DFT results

- amorphous InGaZnO4, O atom (bonded to 1 In, 1 Ga and 2 Zn; 3.56 Å from the defect) at an O vacancy holding one H (charge -1; as H on metal; the missing O was bonded to 3 In; nearest metals In at 1.9 Å, In at 2.0 Å, In at 2.2 Å, Zn at 3.0 Å and In at 3.1 Å): r2SCAN meta-GGA (remark: such values missed their lab check; a learned potential made the glass; it may ionize in a larger cell; metals trap two of the electrons, and in HSE06 such forms are almost never as stable as charge +1; the sign means little, as η is near 1) electric quadrupole coupling constant C_Q of the O-17 nucleus -1.25 MHz, quadrupolar asymmetry 0.93